With HSE06@PBE, we obtain for the (010) surface plane of MgCd2C3N6 (C2/m) (15.5-Å-thick slab) an electron affinity of 2.32 eV.